Simulation summary

compound & case & method & remark & decadic logarithm of the Eyring–Polanyi rate per bond in s⁻¹ at 80 °C with etchant at 1 mol dm⁻³ \\
\hline
ethylenediamine-assisted hydrolysis of the Si–Si bond in the silicon cluster model Si(SiH3)2(OH)-SiH3 in aqueous solution & microsolvated by 3 extra waters, 1 mol/L etchant, associative route & LC-ωPBE-D3(BJ)/SMD//B3LYP-D4 & this method missed its lab check; the change with temperature is unreliable & 4.3 \\